DFT results

crystal  symmetry  case  theory  remark  electron band mass [m0]
InBAl₂Sb₄  Pm, No. 6  -  r2SCAN meta-GGA  doubtful: the gap is so narrow that the bands may be inverted  0.21
H₄MgCdO₄  -  ultrathin sheet  DFT (PBE)  -  0.51
Pb₃BaS₂Se₂  R-3m, No. 166  -  DFT (PBEsol)  -  0.19
CrSrO₄  I4₁/amd, No. 141  -  RPBE  -  1.65
Ca₂SbTaO₆  I4/m, No. 87  -  DFT (PBE)  -  0.57
Zr3TiO8  Pmm2  -  DFT (PBEsol)  doubtful  2.56
Zr3Si3N8  R3  +0.5% uniaxial strain along [0001]  DFT (PBE)  -  0.96
AlGaP₂  P3m1, No. 156  2 GPa  MS2  -  0.29
AlScO₃  R32, No. 155  +2% [0001] uniaxial strain  vdW-DF  -  1.92
cubic CsSnBr3  Pm-3m  -  DFT (PBEsol)  -  0.09
ZnSnTe₂  -  ultrathin sheet  DFT (PBEsol)  -  0.30
CdPbS₂  P3m1, No. 156  constrained to the PbCdSe₂ lattice  GLLB-SC  -  0.37
Ge₃Si₁₃  Cm, No. 8  +1.6% biaxial strain in (001), no Poisson relaxation  GLLB-SC  -  0.28
SiWO₅  Pm, No. 6  biaxial ε_∥ = +1%, (001) plane  DFT (PBEsol)  doubtful  2.10
NbTaAg₂O₆  R-3, No. 148  -  DFT-LDA  -  0.42
Cs2HgS2  Pbam  +2.4% biaxial strain in the (010) plane  GLLB-SC  -  0.68